Computed values

compound & symmetry & functional & result \\
\hline
MnIn2F6 & P-1 & r²SCAN+rVV10 with independent particles and HSE06's gap & Abbe number V$_d$ 26.3; variation of the optical absorption onset with polarisation 0.53 eV; independent-particle electronic dielectric constant 2.97; absorption coefficient at 589 nm 0.00 per μm \\
Cs2BeO2 & P21/c & r²SCAN+rVV10 with independent particles and HSE06's gap & Abbe number V$_d$ 36.6; variation of the optical absorption onset with polarisation 0.42 eV; independent-particle electronic dielectric constant 3.10; theoretical maximum solar cell efficiency for a film 500 nm thick 0.0 %; absorption coefficient at 589 nm 0.00 per μm \\
AlYGeO$_5$ & Pbam, #55 & r²SCAN with independent particles and HSE06's gap & Abbe number V$_d$ 57.4; variation of the optical absorption onset with polarisation 0.24 eV; independent-particle electronic dielectric constant 3.43; theoretical maximum solar cell efficiency for a film 500 nm thick 0.0 %; absorption coefficient at 589 nm 0.00 per μm \\
ZrGe$_2$O$_6$ & Pbcn, #60 & r²SCAN with independent particles and HSE06's gap & Abbe number V$_d$ 45.4; variation of the optical absorption onset with polarisation 0.55 eV; independent-particle electronic dielectric constant 4.09; theoretical maximum solar cell efficiency for a film 500 nm thick 0.0 %; absorption coefficient at 589 nm 0.00 per μm \\